Calculated properties

Bi3SbSe2Te4 [Cm], ultrathin sheet, 2-layer-thick film by HSEsol => computed smallest direct gap 0.773 eV
ordered Sn0.5Ge0.5Se0.5Te0.5(11-20) surface [R3m], 6.3 Å slab by GGA-PBE (remark: doubtful: it includes the strain energy of another functional's geometry) => surface energy 0.3 J/m2
Mo3Nb2(100) surface [C2/m], 19.4 Å slab by rev-vdW-DF2 => density of states within about 0.2 eV of the Fermi level 0.636 states/eV per atom
Sb4SSe3I4 [Pm], neutral Se vacancy (site 2 of 3), 24-atom cell by HSE06@PBE => computed widest gap near the Fermi level 1.812 eV, computed gap between filled and empty levels 1.812 eV
ordered In0.5Ga0.5S0.25Se0.75 [P3m1], As substituting for S (AsS), 1 in every 4 substituted by PBE0+D4 (remark: doubtful) => net spin moment of the cell 0.500 μB, largest spin moment on one atom 0.115 μB
Al4Ir3 [C2/m] by GGA-PBE => formation energy -0.5 eV/atom
ordered GaAs0.75Sb0.25 [R3m], neutral Sb monovacancy (VSb), 32 atoms per supercell by GGA-PBE => mean outward shift of the defect site's first shell of neighbours -0.135 Å, largest shift of a host atom 0.602 Å
Pt3Pd2 [R-3m], (10-11) surface, 7.1 Å film by GGA-PBE (remark: doubtful: it includes the strain energy of another functional's geometry) => surface energy 1.7 J/m2
SnGe4STe4 [P1], neutral Te vacancy (site 2 of 4), 30-atom cell, from the pure elements by PET-MAD-S 1.6 (machine-learned potential) (remark: doubtful: it includes the strain energy of another functional's geometry) => formation energy 2.8 eV
ZnTi2Si [Pmmm] by PET-OMat-S (machine-learned potential) => formation energy -0.4 eV/atom
BN [Fmm2], sheet, 4 layers by rev-vdW-DF2 => mean distance to the nearest neighbour 1.450 Å, height between the outermost atoms 9.964 Å, mean spacing of the layers 3.321 Å
VMo3S8 [Imm2], Nb substituting for Mo (Nb_{Mo}) (site 2 of 2), 1 in every 6 substituted by PBE+D3(BJ) => largest spin moment on one atom 0.189 μB